FeCo5B2 in P21 | DFT-PBEsol | E_form: -0.23 eV/atom
Co3Ag in P-6m2 | DFT-r2SCAN | E_form: 0.26 eV/atom
Ag4ZnCdSi2S4Se4 in P1 | rSCAN (remark: doubtful: it includes the strain energy of another functional's geometry) | E_form: -0.50 eV/atom
Mn2CoZn in F-43m | DFT-HSE06 (remark: doubtful: it includes the strain energy of another functional's geometry) | E_form: 0.38 eV/atom
ZrTi2MoGe8 in C222 | vdW-DF3-opt1 | E_form: -0.41 eV/atom
NaHgPS4 in I-4 | DFT-r2SCAN | E_form: -0.57 eV/atom
AgFeI4 in I-4 | DFT-PBEsol (remark: not the ground state) | E_form: -0.35 eV/atom
Au2AgZn in P4/mmm | rVV10 (remark: doubtful: it includes the strain energy of another functional's geometry) | E_form: -0.11 eV/atom
MgZnSiGeO6 in Cm | MACE-MPA-0 (machine-learned potential) | E_form: -2.11 eV/atom
HgIn4P4S in R3m | revTPSS (remark: doubtful: it includes the strain energy of another functional's geometry) | E_form: -0.15 eV/atom
Ba2CrF6 in Cmce | DFT-HSE06 | E_form: -3.63 eV/atom
Pb2HgSnTeSe3 in Pm | DFT-r2SCAN | E_form: -0.42 eV/atom
MoInO4 in P21/c | DFT-PBEsol | E_form: -1.79 eV/atom
Zr3N in P-31c | DFT-PBEsol | E_form: -1.02 eV/atom
Ir5RhCo10 in C222 | DFT-r2SCAN | E_form: 0.02 eV/atom
Co5NiIn2 in I4/mmm | SevenNet-0 (machine-learned potential) | E_form: 0.15 eV/atom
Cu2HgSiS4 in I-42m | DFT-PBEsol | E_form: -0.45 eV/atom
GeBiSbSe4 in Pm | DFT (LDA) (remark: doubtful: it includes the strain energy of another functional's geometry) | E_form: -0.29 eV/atom
Sc3Rh4Zn in R-3m | DFT-PBEsol | E_form: -0.90 eV/atom
BaGa2Ge2 in P-3m1 | DFT-r2SCAN | E_form: -0.40 eV/atom
Al2B2P3As in P3m1 | DFT-HSE06 | E_form: -0.23 eV/atom
CeIr2Sn2 in P4/nmm | SevenNet-0 (machine-learned potential) | E_form: -0.56 eV/atom
TaMo2S6 in Cm | r²SCAN+D3(BJ) | E_form: -1.14 eV/atom
Li4Nb4SO7 in Cm | DFT-PBEsol | E_form: -2.32 eV/atom